atomic oxygen occupying a subsurface interstice of aluminum/scandium-terminated Al3Sc(111), 1.1 O/nm², most stable site at depth ≤ 2.15 Å by BEEF-vdW on rescaled rev-vdW-DF2 geometries (remark: the same calculation in rev-vdW-DF2 missed its lab check on pure metals) → E_abs(O) relative to gas-phase H2O minus H2 (negative = energetically favorable) -0.87 eV, energy with respect to surface-adsorbed O 1.29 eV
subsurface C interstitial at the Si-terminated NiSi2(111) surface, 2.0 C/nm², most stable site at depth ≤ 2.58 Å by rev-vdW-DF2 (remark: this method missed its lab check on pure metals) → energy of absorption of carbon with respect to gaseous CH4 minus 2 H2 (negative when exothermic) 3.75 eV, energy with respect to surface-adsorbed C 0.42 eV
O in a subsurface interstitial site of stepped Ru(10-15), 1.0 O/nm², most stable site at depth ≤ 2.15 Å by rev-vdW-DF2 (remark: this method missed its lab check on pure metals) → E_abs(O) relative to gas-phase H2O minus H2 (negative = energetically favorable) 2.02 eV, energy with respect to surface-adsorbed O 2.88 eV
subsurface interstitial C under the Ir(111) surface, 1.7 C atoms/nm², most stable site up to 2.15 Å deep by r2SCAN+rVV10 on rescaled rev-vdW-DF2 geometries (remark: the same calculation in rev-vdW-DF2 missed its lab check on pure metals) → energy of absorption of carbon with respect to gaseous CH4 minus 2 H2 (negative when exothermic) 3.14 eV, energy with respect to surface-adsorbed C 1.54 eV
Si-terminated tetragonal MoSi2(112) with subsurface interstitial Cl, 1.2 Cl/nm², most stable site at depth ≤ 2.15 Å by rev-vdW-DF2 (remark: this method missed its lab check on pure metals; a host atom moved far off its site; metastable, as a structure with a displaced host atom lies over 1 eV lower) → solution energy E_sol of Cl relative to HCl(g) − ½ H2(g) (E_sol < 0 exothermic) 6.61 eV, energy with respect to surface-adsorbed Cl 8.12 eV
interstitial H atom beneath the Cu(100) surface, 1.7 H/nm², most stable site at depth ≤ 2.15 Å by rev-vdW-DF2 (remark: this method missed its lab check on pure metals) → absorption energy of H relative to ½ H2(g) (negative = exothermic) 0.61 eV, energy with respect to surface-adsorbed H 0.70 eV
subsurface interstitial N under the Ta(110) surface, 1.6 N atoms/nm², most stable site up to 2.15 Å deep by BEEF-vdW on rescaled rev-vdW-DF2 geometries (remark: the same calculation in rev-vdW-DF2 missed its lab check on pure metals) → absorption energy of N relative to NH3(g) − 3/2 H2(g) (negative = exothermic) -1.21 eV, energy with respect to surface-adsorbed N 0.73 eV
N at a subsurface interstitial site of Si-terminated C54-TiSi2(111), axes a < b < c, 1.5 N atoms/nm², most stable site 2.15 to 4.3 Å deep by RPBE on rescaled rev-vdW-DF2 geometries (remark: the same calculation in rev-vdW-DF2 missed its lab check on pure metals; the clean surface is partly reconstructed) → absorption energy of N relative to NH3(g) − 3/2 H2(g) (negative = exothermic) 1.67 eV, energy with respect to surface-adsorbed N 1.64 eV
interstitial H atom beneath the Rh(111) surface, 1.8 H/nm², most stable site at a depth of 2.15–4.3 Å by BEEF-vdW on rescaled rev-vdW-DF2 geometries (remark: the same calculation in rev-vdW-DF2 missed its lab check on pure metals) → absorption energy of H relative to ½ H2(g) (negative = exothermic) 0.48 eV, energy with respect to surface-adsorbed H 0.80 eV
subsurface S interstitial at the Al-terminated RuAl(100) surface, 1.4 S/nm², most stable site at depth ≤ 2.15 Å by r2SCAN+rVV10 on rescaled rev-vdW-DF2 geometries (remark: the same calculation in rev-vdW-DF2 missed its lab check on pure metals; a host atom moved far off its site; metastable, as a structure with a displaced host atom lies over 1 eV lower) → E_abs(S) relative to gas-phase H2S minus H2 (negative = energetically favorable) 2.55 eV, energy with respect to surface-adsorbed S 4.45 eV
subsurface N interstitial at the Si-terminated IrSi(011) surface, axes b < a < c, 1.3 N atoms/nm², most stable site up to 2.15 Å deep by rev-vdW-DF2 (remark: this method missed its lab check on pure metals) → absorption energy of N relative to NH3(g) − 3/2 H2(g) (negative = exothermic) 2.66 eV, energy with respect to surface-adsorbed N 1.20 eV